compound & space group & system & theory & remark & result \\
\hline
clean a-InGaZnO4 slab & - & Si atom (in SiH3; bonded to 3 H, and to O of the surface; one of 2 alike) of reacted Si2H6 (split into H3OSi (with O from the slab, with no bond to the surface) and SiH3 (on O)), surface coverage 0.86 nm⁻² & r2SCAN+rVV10 & one small patch, and a learned potential made the glass; other products may be lower & shortest Si-H bond distance 1.48 Å; longest Si-H bond distance 1.49 Å; distance from adsorbate Si to the bonded surface O atom 1.64 Å; height h above the top non-H atom of the adsorbate-free slab 1.7 Å \\
reaction HCOOH* + F* → HCOO* + HF* on Mo(110) precovered with 7.1 F per nm² & - & 1.12 nm² of surface per periodic cell & optB88-vdW//rev-vdW-DF2 & not checked against measurements; the layer rearranges into a higher form than its reference, and a lower one may exist; an adsorbed state may be short-lived & energy change of the surface reaction, each species adsorbed on its own 0.36 eV \\
RhAl (rhodium aluminide) & Pm-3m, No. 221 & freestanding 0.63 nm (110) film, 3 atomic layers thick, top surface covered by an ordered nitrogen overlayer at 8 atoms nm⁻² & r2SCAN & magnetic here, unlike the bulk, perhaps spuriously; the adsorbed layer is unstable against desorbing as molecules & relaxed d_1,2 (top layer = 1) 2.196 Å; relaxed d_2,3 (top layer = 1) 2.057 Å \\
gaseous TaCl2(NH2) & - & name: amidodichlorotantalum & ωB97M-V//ωB97X-D3(BJ) & not checked against measurements; a ground state's spin is unsure & anion vertical detachment energy 1.10 eV \\
ZrO2 in the tetragonal P42/nmc structure with La replacing 12.5% of the cations and F replacing 6.25% of the anions & - & fully relaxed, single Zr28La4O60F4 SQS & LDA & the same calculation in r2SCAN+rVV10 missed its lab check; the tetragonal cell is distorted, and is tetragonal only on average & energy difference from the polar Pca2_1 phase, E − E(Pca2_1) -8.9 meV per formula unit \\
HfSiO4 & I41/amd & vacancy of O next to a vacancy of O, charge -3, spin 1/2, about C1 symmetry, nucleus: Si with 4 O at 1.59 to 1.64 Å, 3.21 Å from the atom with the most spin & DD-PBE0 on HSE06 geometries & - & Voronoi spin population of the atom 0.006 electrons \\
clean NiSi(010) surface (indexed in Pnma with b as the shortest axis) & - & surface Si atom (bonded to 4 Ni and Si, and to O of the adsorbate; 0.1 Å above the adsorbate-free surface's top heavy atom) beside reacted SOCl2 (split into OS (on Ni and Si) and 2 × Cl (on Si)), surface coverage 0.89 nm⁻² & RPBE ΔSCF on r2SCAN+rVV10 geometries & its lab check passed, but had no case like this; the thin slab distorts; the surface is metastable, as it has a lower form; other products may be lower & binding energy Eb of the silicon 2p3/2 level with respect to the Fermi energy after calibration to one experimental line 99.79 eV; XPS chemical shift of Si 2p3/2 from the substrate component 0.11 eV \\
PtSi growth on Si-terminated PtSi(011) (unit cell with b < a < c) by thermal ALD with PtCl2(CO)2 dosed first and SiH4 second & - & doses: 10 Pa for 2 s then 100 Pa for 10 s, with 5 s purges & a mean-field microkinetic model on r2SCAN+rVV10//rev-vdW-DF2 (worse than guessing on published processes) & this model missed its lab check; growth from the precursor alone may be false; the model has no sink for the precursor's carbon, so any that stays limits growth; no sign that the precursor is stable; some by-products' volatility is assumed; saturation is unsure, as dense layers rebuild the surface; a dose's limit may be the assumed depth at some temperatures & upper bound of the ALD temperature window, 50–400 °C scan 400 °C \\
bare W(110) & - & reaction [C2H5O]* + HfCp2Me2 → Me* + [C2H5O]Hf(C5H5)2Me (HfCp2Me2 = bis(cyclopentadienyl)dimethylhafnium) at a full inhibitor layer of ethanol (bound by EtOH → C2H5O* + ½ H2; 6.7 per nm²), less one molecule per cell,, 1.48 nm² cell & r2SCAN+rVV10 & an inhibitor lifts off the surface, over an unknown barrier; includes a rearrangement of the surface; the reference layer relaxed to a lower form & transition-state Hf–O distance (reacting atoms) 2.08 Å; transition-state Hf–C distance (reacting atoms) 2.75 Å; transition-state C–W distance (reacting atoms) 3.17 Å \\
the gas-phase dissociation SiCpMe → SiCp + CH3 & - & - & r2SCAN-D4//ωB97X-D3(BJ) & not checked against measurements & BDE at 0 K 2.69 eV \\
amorphous gallium-zinc oxide (1:1 Ga:Zn) & - & Ga atom (neighbours O at 1.77 and 1.83 Å; H at 1.75 Å; nearest metal Zn at 2.62 Å; 1.63 Å from the defect) with the most spin in its sphere at an O vacancy holding one H (charge 0; as H on metal; the missing O was bonded to 2 Ga and 1 Zn; nearest metals Ga at 1.6 Å, Ga at 1.9 Å, Zn at 2.5 Å, Zn at 3.0 Å and Zn at 3.3 Å) & HSE06 on r2SCAN geometries & not checked against measurements; a learned potential made the glass; this method's Ga and In couplings were 30 to 70% too small in two measured radicals; the isotropic part lacks core polarization; this form is never the stable one in HSE06 & isotropic hyperfine parameter for ⁶⁹Ga 2104 MHz; smallest-magnitude principal value of the ⁶⁹Ga hyperfine tensor 2020 MHz; intermediate-magnitude principal value of the ⁶⁹Ga hyperfine tensor 2029 MHz; largest-magnitude principal value of the ⁶⁹Ga hyperfine tensor 2262 MHz \\
(0001)-oriented β-Si3N4 covered by NH2 and NH species at respective areal densities of 6.0 and 6.0 per nm² & - & etch step (*N)2(*NH)SiBr + HF(g) + H2O(g) → (*N)2(*NH)SiF + HBr(g) + H2O(g) (HF replacing Br, with H2O as the proton's relay), computational cell spanning 1.50 nm² in the surface plane & HSE06-D3(BJ)//r2SCAN+rVV10 with a CCSD(T) cluster correction & r2SCAN+rVV10 missed its lab check on barriers; a higher saddle may lie on the way; the saddle covers only part of the step & ΔE‡ relative to the adsorbed reactants 1.81 eV; TS energy relative to isolated reactants 0.76 eV; E(TS) − E(adsorbed products) 1.92 eV \\